GaSe (gallium monoselenide), 2D form by DFT (PBEsol) => electron affinity χ 3.9 eV
MgHgI2, (11-20) film, about 8 Å thick (on the ordered crystal's own axes), with Cl for the outermost I by HSE06+D3(BJ) => electron affinity χ 2.8 eV